Simulation summary

[BEEF-vdW] Bi3Sb2S2 (C2/m): density of states within about 0.2 eV of the Fermi level = 0.335 states/eV per atom